rev-vdW-DF2 on r2SCAN+rVV10 geometries predicts that the reaction Si-O + HF → Si-F + H-O of one molecule with one Si-O bond in a-SiO₂ (at one 1.63 Å bond picked as typical, with the attacked Si bonded to 4 O, and the leaving O to 2 Si at an angle of 128° to the bond) (remark: barely checked against measurements; a learned potential made the glass; probably about 0.2 eV too low, to judge by coupled cluster on molecules) has an E_TS (vs. free gas + empty glass) of 0.86 eV and an energy barrier relative to the most stable pre-reaction complex at the bond of 1.21 eV.